DFT results

Compound & Space group & Method & Result \\
\hline
CaCuSi$_3$Y & Fmmm & DFT-r2SCAN & mean interband ε2 from 800 to 2500 nm 14 \\
AlCuNi & Cmcm & DFT-r2SCAN & elastic constant (C11) 186 GPa; elastic constant (C12) 152 GPa; elastic constant (C13) 168 GPa; elastic constant (C22) 281 GPa; elastic constant (C23) 70.7 GPa; elastic constant (C33) 282 GPa \\
Tl3Cd2SnF9 & P-3m1 & DFT-r2SCAN & mean electron mass 1.20 electron masses \\
NaO$_8$Pa$_2$U & F222 & DFT-HSE06 & calculated least direct gap 3.16 eV \\
Sr2AgBi2 & C2/m & r2SCAN+rVV10 & plasma frequency 1.60 eV; rms Fermi velocity 4.88 ×10⁵ m/s; resistivity times mean free path 108 ×10⁻¹⁶ Ω m²; lowest plasma frequency 0.92 eV; highest plasma frequency 2.23 eV; resistivity times mean free path along best axis 60.3 ×10⁻¹⁶ Ω m² \\
MgNi5P & P4/mmm & DFT-r2SCAN & width of hyperbolic range 0.00 eV; mean interband ε2 from 800 to 2500 nm 44 \\
C$_2$K$_2$O$_6$Pb & R$\bar{3}$m & DFT-r2SCAN & mean electron mass 0.65 electron masses \\
Sc8C3OSe4 & R-3m & DFT-r2SCAN & field gradient Vzz (C) -0.17 ×10²¹ V/m²; field gradient's asymmetry (C) 0.41; field gradient Vzz (O) -0.76 ×10²¹ V/m²; field gradient's asymmetry (O) 0.00; quadrupole coupling size (O) 0.472 MHz; highest NQR line (O) 0.142 MHz \\